Calculated properties

According to CAM-B3LYP+SOC, Cd2HgZnS3Se (Pm) has an energy relative to the composition-weighted average of Cd$_3$ZnS$_3$Se and Hg$_3$ZnS$_3$Se in their Pm forms of 1.532 meV/atom.